Computed values

We ran r²SCAN on monoclinic Rh2FeSe4 (space group Cm, no. 8) and found that its magnetic moment is 0.00 μB/atom.
When orthorhombic GaFeCaO4 (space group Cmcm, no. 63) is calculated with r²SCAN+U, the magnetic moment is 0.00 μB/atom.
We ran r²SCAN on tetragonal Co9CeSi4 (space group I4/mcm, no. 140) and found that its magnetic moment is 0.78 μB/atom.
We ran r²SCAN+rVV10 on Cs3PaU2Te6 (space group C2/m) and found that its magnetic moment is 0.00 μB/atom.
We ran r²SCAN on Ba3Ga2Al4 (space group P-6m2) and found that its magnetic moment is 0.01 μB/atom.
When orthorhombic FeMoSc (space group Imma, no. 74) is calculated with r²SCAN, the magnetic moment is 0.00 μB/atom.
We ran r²SCAN+U on monoclinic TaNiCa2O6 (space group P2_1/m, no. 11) and found that its magnetic moment is 0.10 μB/atom.
When hexagonal VRbCl3 (space group P6_3/mmc, no. 194) is calculated with r²SCAN+U+rVV10, the magnetic moment is 0.00 μB/atom.
We ran r²SCAN on monoclinic FeCrSi2 (space group P2_1, no. 4) and found that its magnetic moment is 0.00 μB/atom.
We ran r²SCAN on tetragonal Co4Zr4Y5 (space group I4/m, no. 87) and found that its magnetic moment is 0.26 μB/atom.
When orthorhombic Ga6Mn2Zr3 (space group Pmmn, no. 59) is calculated with r²SCAN, the magnetic moment is 0.00 μB/atom.
When Sc4IrBi (space group P21/m) is calculated with r²SCAN, the magnetic moment is 0.19 μB/atom.
We ran r²SCAN+rVV10 on orthorhombic PaIBr2 (space group Imm2, no. 44) and found that its magnetic moment is 0.00 μB/atom.
We ran r²SCAN+rVV10 on orthorhombic MnYbBaSe3 (space group Cmcm, no. 63) and found that its magnetic moment is 0.00 μB/atom.
When orthorhombic MgCu3O4 (space group Pmm2, no. 25) is calculated with r²SCAN+U, the magnetic moment is 0.00 μB/atom.
We ran r²SCAN on orthorhombic CrAlMgS4 (space group Imma, no. 74) and found that its magnetic moment is 0.00 μB/atom.
We ran r²SCAN on Ti4Ir2Pd3 (space group C2/m) and found that its magnetic moment is 0.16 μB/atom.
When orthorhombic TiCu3O4 (space group Pnnm, no. 58) is calculated with r²SCAN+U, the magnetic moment is 0.00 μB/atom.
We ran r²SCAN on monoclinic NbFeNaS3 (space group P2_1/m, no. 11) and found that its magnetic moment is 0.00 μB/atom.
When trigonal PaInLiBr6 (space group P-31c, no. 163) is calculated with r²SCAN+rVV10, the magnetic moment is 0.11 μB/atom.
When Ra2MgPuO6 (space group Fm-3m) is calculated with r²SCAN, the magnetic moment is 0.00 μB/atom.
When rhombohedral NpMg3Rb2F12 (space group R-3m, no. 166) is calculated with r²SCAN+U, the magnetic moment is 0.17 μB/atom.
We ran r²SCAN on cubic NpGe3 (space group Pm-3m, no. 221) and found that its magnetic moment is 0.00 μB/atom.
When β-Nb2CuO6 is calculated with r²SCAN, the magnetic moment is 0.00 μB/atom.
When MgTi2Sn (space group P4/mmm) is calculated with r²SCAN, the magnetic moment is 0.00 μB/atom.
We ran r²SCAN on Fe4GaAl3 (space group Pmmm) and found that its magnetic moment is 0.00 μB/atom.
When rhombohedral Yb2(C3H2O6)3·6H2O (space group R32, no. 155) is calculated with r²SCAN+rVV10, the magnetic moment is 0.04 μB/atom.
We ran r²SCAN on orthorhombic Cr3C (space group Cmcm, no. 63) and found that its magnetic moment is 0.00 μB/atom.
We ran r²SCAN+rVV10 on triclinic PuHCl3 (space group P-1, no. 2) and found that its magnetic moment is 1.00 μB/atom.
When rhombohedral MnMgSe2 (space group R-3m, no. 166) is calculated with r²SCAN, the magnetic moment is 0.00 μB/atom.
We ran r²SCAN+U on monoclinic MnCuNa2O4 (space group P2/m, no. 10) and found that its magnetic moment is 0.00 μB/atom.
When tetragonal FeLiRbBr4 (space group I-4, no. 82) is calculated with r²SCAN+U+rVV10, the magnetic moment is 0.57 μB/atom.